At the r²SCAN+rVV10 level, GeN (space group P-3m1, #164) shows an E_form of 0.04 eV atom⁻¹.